Crystal	Case	Theory	Result
GaN (gallium nitride)	Ge_Ga-Cd_Ga, charge 0, atom: Cd with 4 N at 2.17 to 2.22 Å, part of the defect	r2SCAN	QTAIM atomic charge of Cd in the ground state 0.99 e
CdTe (cadmium telluride)	V_Te-V_Te, charge +2, atom: Cd with 3 Te at 2.74 to 2.78 Å, 3.6 Å from the defect	r2SCAN	QTAIM atomic charge of Cd in the ground state 0.57 e; shift in the QTAIM atomic charge of Cd from its value in the defect-free crystal -0.03 e